r2SCAN meta-GGA predicts that Sr6Al3GaAs8 [No. 1] has an effective mass of electrons of 0.45 m_0.